Q: What does scalar-relativistic ωB97M-V give for the Sc–Se pair (neutral atoms, isolated) (lowest-energy electronic solution found, head-on encounter, energy as E_CM) (remark: not checked against measurements)?
A: The minimum approach distance at an energy of 1 eV is 1.759 Å, the minimum approach distance at an energy of 3 eV is 1.693 Å, the minimum approach distance at an energy of 10 eV is 1.543 Å, the minimum approach distance at an energy of 30 eV is 1.321 Å, the minimum approach distance at an energy of 100 eV is 1.036 Å and the minimum approach distance at an energy of 300 eV is 0.782 Å.